Simulation summary

hafnium zirconium platinum antimonide (HfZr<sub>2</sub>Pt<sub>4</sub>Sb<sub>4</sub>) (space group I-42m)
functional: GGA-PBEsol
hole conductivity effective mass (directional harmonic mean): 0.485 mₑ

sodium trichloride (NaCl<sub>3</sub>) (space group R-3m), -1% strain applied along the [1-100] axis
functional: GGA-PBEsol
remark: doubtful
hole conductivity effective mass (directional harmonic mean): 2.299 mₑ